DFT results

crystal & symmetry & method & result \\
\hline
B2 TiNi & Pm-3m & vdW-DF-cx & spin magnetic moment μS on the titanium atom 0.00 Bohr magnetons; spin magnetic moment μS on the nickel atom 0.00 Bohr magnetons \\
dhcp La & P63/mmc & HSE & magnetic moment per atom 0.00 μB per atom \\